crystal, space group, case, method, remark, result
amorphous In-Ga-Zn oxide (In:Ga:Zn = 1:2:1), -, "H atom (neighbours Ga at 1.65 Å (which has 3 O), Zn at 1.76 Å (3 O); nearest O at 2.59 and 2.68 Å) at an O vacancy holding one H (charge 0; as H on metal; the missing O was bonded to 2 Ga and 1 Zn; nearest metals Zn at 1.7 Å, Ga at 1.9 Å, Ga at 1.9 Å, Ga at 3.1 Å and Zn at 3.3 Å)", HSE06 on r²SCAN geometries, not checked against measurements; a learned potential made the glass; it may ionize in a larger cell; this form is never the stable one in HSE06, isotropic ¹H hyperfine coupling 127 MHz; principal ¹H hyperfine value (smallest in size) 117 MHz; principal ¹H hyperfine value (middle in size) 120 MHz; principal ¹H hyperfine value (largest in size) 144 MHz
"RuAl(100) surface reaction RuCl2(CO)3* → RuCl(CO)3* + Cl* (Al-terminated slab, 14.9 at./nm² of preadsorbed Al)", -, in-plane cell area 1.07 nm², harmonic transition-state theory on rev-vdW-DF2, "this method missed its lab check on clean surfaces' barriers; the layer is metastable; a lower path, on which other bonds change too, may exist; may be too fast, as any rise to the separated fragments isn't counted", log10 of the reaction probability per collision from the gas (300 °C) 0.0
rutile O2Ti, P42/mnm, "Rh on the Ti site, charge +2, spin 3/2, about C2 symmetry, nucleus: Ti with 6 O at 1.80 to 2.19 Å, 3.07 Å from the atom with the most spin, mean of 2 alike", r²SCAN on HSE06 geometries, hardly checked against measurements for such a metal; the ground state is unsure; in a test radical the isotropic part was over 25% off the all-electron value, isotropic ⁴⁷Ti hyperfine coupling a -2.24 MHz; axial ⁴⁷Ti hyperfine coupling b (A∥ = a + 2b) -0.61 MHz
cleavage of adsorbed HCHO to adsorbed HCO plus adsorbed H on Mo(110) precovered to 1.1 PhMe per nm², -, in-plane cell area 1.75 nm², RPBE//rev-vdW-DF2, -, activation barrier from the adsorbed reactant 0.41 eV; reverse activation barrier from the separately adsorbed products 0.84 eV
α-quartz GeO2, P3121, "Al on Ge's site next to N on O's site, charge 0, spin 1, about C1 symmetry, nucleus: O with 1 Al at 1.71 Å and 1 Ge at 1.72 Å, 2.76 Å from the atom with the most spin", r²SCAN on HSE06 geometries, in a test radical the isotropic part was over 25% off the all-electron value, isotropic ¹⁷O hyperfine coupling a -7.39 MHz; axial ¹⁷O hyperfine coupling b (A∥ = a + 2b) -5.33 MHz
"polar o-phase HfO2 (Pca21, No. 29) with anion-site fractions of 1.56% N and 1.56% H", -, "fully relaxed (zero stress), Hf32O62NH supercell, single ferroelectric domain, Voigt axes 1 ∥ long lattice vector and 3 ∥ P counted from fluorite", DFT-LDA, not checked against measurements, piezoelectric constant e33 -1.30 C/m²; piezoelectric constant e31 -1.20 C/m²; piezoelectric constant e32 -1.33 C/m²; piezoelectric constant e15 -0.15 C/m²; piezoelectric constant e24 0.66 C/m²
bare Cu(110), -, "ordered monolayer of the phosphonic acid C6H7O3P (R-PO(OH)2 → RPO3H* + ½ H2, R = phenyl)", r²SCAN+rVV10 on rev-vdW-DF2 geometries, "not checked against measurements; a thicker slab binds a little more weakly; a small difference, which magnifies errors; at one density or more, a proton has passed between the heads, so the equation gives their average form", "reaction energy per added molecule (on going from 3.72 to 4.46 per nm², negative if favourable) -1.8 eV"
an O vacancy near the interface of HfO2/SiO2 on Si0.75Ge0.25(001) strained to Si, -, "1.2 Å into the amorphous SiO2 from interface 1, the upper (001) face of Si0.75Ge0.25 against SiO2, total charge 0, reaction: Si-Si + H2O → Si-OH + H-Si", RPBE, one path at one site in one model; may include a change elsewhere in the stack; not checked against measurements, forward barrier 1.04 eV; reverse barrier 2.24 eV; reaction energy (final less initial state) -1.20 eV
diamond (C), -, "W substitutional, charge state -1, 1 unpaired electron, free-carrier scattering neglected, defect concentration 1 × 10²⁰ cm⁻³", r²SCAN + T-matrix and Boltzmann transport, "this method missed its lab check on dopants that give free carriers; leaves out scattering by the defect's spin or reorientation; rough, as its electronic state depends on the k-points; the force constants are rough", reduction of the lattice thermal conductivity at 300 K 84 %; added thermal resistivity at 300 K 2.3 m K/kW
α-Al2O3, R-3c, "interstitial Al, net spin 0 μB at charge -1 and 1 μB at charge -2, in a metastable form at charge -1", HSE, -, mass-weighted displacement ΔQ between the charge states (-1/-2) 2.92 amu^½ Å; largest displacement of an atom between the charge states (-1/-2) 0.26 Å
uncovered (0001) face of cobalt, -, "In atom (bonded to 3 Co of the surface) of reacted InCl3 (split into In (on Co) and 3 × Cl (on Co)), θ = 1.19 nm⁻²", r²SCAN ΔSCF on r²SCAN+rVV10 geometries, not checked against measurements; other products may be lower, "core-level In 3d5/2 binding-energy shift (relative to In bonded to 3 Cl in gaseous InCl3, after adding the adsorbate-free surface's work function) -4.39 eV; initial-state part of the In 3d5/2 shift (relative to In bonded to 3 Cl in gaseous InCl3, after adding the adsorbate-free surface's work function) -1.15 eV; final-state (screening) part of the In 3d5/2 shift (relative to In bonded to 3 Cl in gaseous InCl3, after adding the adsorbate-free surface's work function) -3.24 eV"
oxidation of the Si-Si bond in the Si(OH)3-Si(SiH3)2GeH3 cluster (a model for SiGe) by the HO2⁻ anion in aqueous medium, -, "3 additional explicit water molecules, 1 M etchant, stepwise oxidation", r²SCAN-D4/SMD//B3LYP-D4, this method missed its lab check; the change with temperature is unreliable, "log10 of the Eyring rate per bond in s⁻¹ (80 °C, 1 mol/L of etchant) 6.5"
gaseous Pt(OH)(acac)⁻, -, "doublet, anion of: (acetylacetonato)(hydroxo)platinum", ωB97X-D3(BJ), -, zero-point energy 3.398 eV
C substituting for Si close to the interface between SiO2 and 4H-SiC(1-100), -, "distance to interface 2: 5.6 Å, within 4H-SiC, site coordination: 4 C", HSE, one site in one model, "net spin moment (charge state 0) 0.00 μB; length of the C atom's shortest bond, to C (charge state 0) 1.649 Å; intrinsic atomic orbital (IAO) charge of the C atom (charge state 0) 0.09 e"
P on Se's site beside P on Se's site in the same plane in free-standing monolayer 2H-WSe2, -, -, HSE, "may be a broken-symmetry spin state; such sites, shapes and spins missed their lab check", net spin moment (charge 0) 0.0 μB
periclase (MgO), -, "Ga-N pair (Ga_Mg–N_O), charge -1, spin 1/2, about C4v symmetry, nucleus: Mg with 6 O at 1.97 to 2.12 Å, 4.46 Å from the atom with the most spin", DD-PBE0 on HSE06 geometries, this charge is never the stable one, quadrupole coupling eQVzz/h of ²⁵Mg -8.59 MHz; net spin on the atom (in its Voronoi cell) 0.010 electrons
Ga substituting for Si near the Si3N4/Al0.25Ga0.75N interfaces on both polar faces, -, "5.6 Å into the amorphous Si3N4 from interface 1, the metal face, (0001), of Al0.25Ga0.75N against Si3N4, at a site bonded to 4 N, Fermi level at the VBM of Al0.25Ga0.75N, against α-Ga and Si", HISS, one site in one model; a hybrid's energy for a metal is a doubtful reference; not checked against measurements, formation energy (charge 0) 1.66 eV; formation energy (charge -1) 3.79 eV
one Fe atom on free-standing monolayer 1H-MoSe2 with a vacancy of one Mo and three of its Se neighbours (cut from the upper face), -, -, RPBE on r²SCAN+rVV10 geometries, the same calculation in r2SCAN+rVV10 missed its lab check, "binding energy (at its deepest site, against the free atom, positive if bound) 4.58 eV; energy relative to the free atom (at the transition state for passing through) -4.34 eV; energy relative to an adatom on the pristine sheet (at its deepest site) -3.41 eV; energy relative to an adatom on the pristine sheet (at the transition state for passing through) -3.17 eV"
amorphous In-Zn-O with In:Zn = 1:1, -, "In atom (bonded to 6 O; 3.97 Å from the defect) at an O vacancy (charge 0; the missing O was bonded to 1 In and 3 Zn; nearest metals In at 1.5 Å, Zn at 1.9 Å, Zn at 2.2 Å, Zn at 2.9 Å and Zn at 3.3 Å)", HSE06 on r²SCAN geometries, "such values missed their lab check, which had only other elements; a learned potential made the glass", quadrupole coupling C_Q of ¹¹⁵In -27 MHz
"hydroxylated monoclinic ZrO2(-111), with 4.5 bridging OH per nm²", -, "C atom (bonded to 3 H and C) of intact adsorbed SiMe3(OEt), coverage 0.75 per nm²", HSE06 ΔSCF on r²SCAN+rVV10 geometries, not checked against measurements; a bond of the surface opens, core-level C 1s binding-energy shift (relative to C bonded to 3 H and C in gaseous SiMe3(OEt)) -0.22 eV
amorphous In-Zn-O with In:Zn = 1:2, -, "O atom (neighbours Zn at 2.03 Å (which has 4 O), Zn at 2.06 Å (4 O), Zn at 2.11 Å (5 O), In at 2.38 Å (6 O)), defect-free, melt-quenched sample 1, broadened by 1 eV, energy scale aligned to the experimental peak of ZnO", LAK with a full core hole on r²SCAN geometries, not checked against measurements; a learned potential made the glass, peak cross-section of the O K-edge absorption (1st of 3 peaks) 1.17 Mb; peak cross-section of the O K-edge absorption (2nd of 3 peaks) 0.75 Mb; peak cross-section of the O K-edge absorption (3rd of 3 peaks) 0.36 Mb
amorphous indium gallium zinc oxide with an atomic ratio of In:Ga:Zn = 1:3:6, -, "O atom (bonded to 1 Ga and 3 Zn; 3.96 Å from the defect) at an O vacancy holding one H (charge +1; as H on metal; the missing O was bonded to 1 Ga and 3 Zn; nearest metals Ga at 1.7 Å, Zn at 2.0 Å, Zn at 2.1 Å, Zn at 2.6 Å and Zn at 3.4 Å)", r²SCAN, "not checked against measurements; a learned potential made the glass; without the cell's charged background, about 0.2 eV higher per unit of positive charge; with the core hole its sign may differ", initial-state O 1s binding-energy shift (relative to its element's mean in the defect-free film) 0.13 eV; initial-state O 1s binding-energy shift (relative to the same atom without the defect) -0.17 eV
(0001) β-Si3N4 bearing 6.0 Si-H bonds and 6.0 NH groups per nm², -, "etch step (*N)2(*NH)SiH + HF(g) + H2O(g) → (*N)(*NH)SiHF + *NH + H2O(g) (HF breaking the Si-N back bond (to *N), with H2O as the proton's relay), simulation cell of 1.50 nm²", HSE06-D3(BJ)//r²SCAN+rVV10 with a CCSD(T) cluster correction, r2SCAN+rVV10 missed its lab check on barriers, activation barrier (from the adsorbed state) 1.02 eV; transition-state energy (relative to the separated reactants) 0.17 eV; reverse barrier (from the adsorbed products) 0.38 eV
aqueous Si-Ge scission with OH⁻ as the etching species (Si(OH)2F-GeH3 cluster for SiGe), -, "with 3 extra explicit water molecules and 1 M etchant, via an associative route", r²SCAN-D4/SMD//B3LYP-D4, this method missed its lab check; ωB97M-V's barriers for Ge and SiGe are far above those from measured etch rates, "Gibbs energy barrier at 25 °C (largest rise from the reactants or any minimum reached first) 49.8 kJ/mol; log10 of the Eyring rate per bond in s⁻¹ (25 °C, 1 mol/L of etchant) 4.1"